According to hybrid DFT (HSE06), the (110) surface of SrLa2 in I4/mmm (7.9 Å film) has a computed energy gap of 0.00 eV.
According to hybrid DFT (HSE06), the (101) surface of Ag3Cu7 in P4/mmm (8.4 Å film) (remark: doubtful: it includes the strain energy of another functional's geometry) has a surface energy of 1.18 J/m^2.
According to WC, the (110) surface of FeF2 in C2/m (3.7 Å film) (remark: not the ground state; doubtful: it includes the strain energy of another functional's geometry) has a surface energy of 0.42 J/m^2.
According to DFT (PBEsol), Mn3Ni2 in No. 123 (remark: doubtful) has a lowest Γ-point phonon frequency excluding acoustic modes (imaginary reported as negative) of 82.52 cm-1.
At the DFT (r2SCAN) level, Ca2BN2Cl (001) in No. 62 (9.0 Å film) shows a surface energy of 1.80 J/m^2.
At the hybrid DFT (HSE06) level, a neutral C interstitial (C_i) in HfNiZn11 in No. 2 (26-atom cell) shows a density of states within about 0.4 eV of the Fermi energy of 0.216 states/eV per atom.
According to DFT (r2SCAN), gallium tantalate (001) in No. 12 (12.8 Å film) has a surface energy of 0.57 J/m^2.
At the HISS+SOC level, a (10-10)-oriented slab of YRhZn (about 12 Å thick (on the ordered crystal's own axes), with Co for the outermost Rh) shows a density of states within about 0.2 eV of the Fermi energy of 0.317 states/eV per atom.
According to PBEsol+DMFT, Fe substituting for Cu in chalcopyrite CuGaS2 in I-42d (1 in 8) has a highest long-lived on-site d-electron moment in the paramagnetic (PM) phase of 2.792 μ_B and a largest instantaneous d-shell magnetic moment of 2.864 μ_B.
At the BEEF-vdW level, Zn2VFe3O8 in No. 166 (remark: doubtful) shows a density of states within about 0.4 eV of the Fermi energy of 0.477 states/eV per atom, a spin polarisation near the Fermi level of -78.42 % and a maximum spin magnetic moment on a single atom of 3.856 μ_B.
According to HISS, a substitutional Br impurity at the F site (BrF) (site 1 of 3) in SrMnF5 in No. 15 (1 in 20) (remark: not the ground state; doubtful) has a computed largest gap near EF of 3.896 eV.
According to r²SCAN+D3(BJ), a substitutional F impurity at the O site (FO) (next to 1 Cd and 3 Sn) in ordered Cd0.5Zn0.5SnO2 in No. 6 (1 in 16) has an a-axis lattice constant of 4.761 angstrom, a b of 3.271 angstrom, a c lattice constant of 7.799 angstrom, a ⟨dNN⟩ (dopant site, 4-fold coordination) of 2.429 angstrom and a volumetric strain based on volume per atom of 0.304 %.
According to optPBE-vdW, Cd2Sn4Zn2O7N in No. 1 (far pair) (remark: doubtful: it includes the strain energy of another functional's geometry) has a pair interaction energy (negative = attractive) of 0.159 eV.
At the hybrid DFT (HSE06) level, a substitutional Ga impurity at the Ge site (GaGe) (site 3 of 4) in SnGe2Si4 in No. 1 (1 in 8) shows a density of states within about 0.4 eV of the Fermi energy of 0.056 states/eV per atom.
At the MACE-MPA-0 (machine-learned potential) level, a substitutional Ge impurity at the Al site (GeAl) in Au8Ag3Al2 in No. 65 (1 in 4) (remark: doubtful: it relaxed to a cell whose proportions differ from the given one's by over 8%) shows a substitution energy of 1.23 eV.
According to HISS, ScRhPt2 in C2/m has a density of states within about 0.4 eV of the Fermi energy of 0.536 states/eV per atom.
According to hybrid DFT (HSE06), Y8C4Bi (110) in No. 12 (3.5 Å film) has a vacuum work function of 2.37 eV.
According to HISS, Br substituting for I (3-fold site) in EuI2 in Pbca (1 in 16) has a computed largest gap near EF of 4.005 eV, a computed electronic gap between occupied and empty levels of 4.005 eV, a total spin magnetic moment of the cell of 56 μ_B and a maximum spin magnetic moment on a single atom of 6.983 μ_B.
At the MACE-MPA-0 (machine-learned potential) level, a neutral Mo-on-S antisite (site 3 of 6) in TaMoS3Se in P3m1 (36-atom cell, from the pure elements) (remark: doubtful: it includes the strain energy of another functional's geometry) shows a ΔEf of 3.40 eV.
According to DFT (r2SCAN), a neutral Al-on-In antisite (AlIn) (site 4 of 4) in ScIn4AlN6 in No. 5 (36-atom cell) has a mean outward displacement of first-shell atoms from the defect site of -0.210 angstrom and a maximum host-atom displacement of 0.217 angstrom.
At the vdW-DF-cx level, a substitutional Ni impurity at the Ge site (NiGe) in β-germanium(IV) nitride in No. 176 (1 in 18) (remark: doubtful: it includes the strain energy of another functional's geometry) shows a substitution energy of 3.48 eV.
At the DFT (PBEsol) level, a neutral N interstitial in Sc8SnSb5 in I-4 (28-atom cell, from the pure elements) shows a ΔEf of -0.55 eV.
According to DFT (LDA), FePdNi2B2 in No. 42 has a magnetic moment of 0.34 μB/atom.
At the AM05 level, a neutral vacancy on the Si sublattice (VSi) (site 1 of 3) in ordered Si0.5Ge0.5 in No. 5 (30-atom cell, Ge-rich) (remark: doubtful: it includes the strain energy of another functional's geometry) shows a ΔEf of 2.96 eV.
At the SCAN+rVV10 level, MnAlSi (010) in No. 62 (9.1 Å film) (remark: doubtful: the run may have ended in a false, metastable or unconverged electronic or spin state) shows a magnetic moment of 0.44 μB/atom.
According to HISS, Ti2Ru5Al3 (110) in No. 10 (8.3 Å film) has a computed energy gap of 0.00 eV.
At the MACE-MPA-0 (machine-learned potential) level, V2AgGa in P21/m shows an isotropic shear modulus μ (Hill approximation) of 33.55 GPa, an E_VRH of 92.15 GPa, a max. Γ phonon freq. (computed cell) of 213.7 cm-1, a ν_VRH of 0.373, an isotropic aggregate VP of 4.632 km/s and a transverse acoustic velocity vT in polycrystalline form of 2.083 km/s.
At the hybrid DFT (HSE06) level, Ru5Pt4 (001) in No. 139 (5.7 Å film) shows a vacuum work function of 5.08 eV.
At the HSE06+D3(BJ) level, Sb substituting for Sn in VSnS2Se2 in P-3m1 (1 in 4) shows a density of states within about 0.4 eV of the Fermi energy of 0.232 states/eV per atom, a spin polarisation near the Fermi level of 67.16 %, a total spin magnetic moment of the cell of 4.433 μ_B and a maximum spin magnetic moment on a single atom of 1.327 μ_B.
According to hybrid DFT (HSE06), the (101) surface of SrNi2Si2 in I4/mmm (3.7 Å film) has a computed energy gap of 0.00 eV.
According to DFT (PBEsol), TlCdCrCl6 (11-20) in No. 149 (6.5 Å film) has a magnetic moment of 0.33 μB/atom.
At the v2-sregTM level, Fe substituting for Cu in Ca3Cu2Al7 in C2/m (1 in 6) shows a density of states within about 0.4 eV of the Fermi energy of 0.438 states/eV per atom, a spin polarisation near the Fermi level of -9.37 %, a total spin magnetic moment of the cell of 2.201 μ_B and a maximum spin magnetic moment on a single atom of 2.081 μ_B.